HSE gives Ge2SeTe(11-20) surface (#160) (8.2 Å film) a theoretical smallest direct gap of 1.391 eV. HSE gives Mg substituting for In (3-fold site) in Ba2AgIn2 (C2/m) (1 in 12) a density of states within about 0.4 eV of the Fermi level of 0.472 states/eV per atom. HSE gives cubic SeZn a theoretical widest gap near the Fermi level of 2.430 eV and a theoretical gap between filled and empty levels of 2.430 eV. Measurements on it find a band gap of 2.7 eV (bulk). LDA gives the Zr_Ti^0 defect (site 2 of 2) in HfN3TiZr (#10) (24-atom cell) a density of states within about 0.4 eV of the Fermi level of 0.335 states/eV per atom.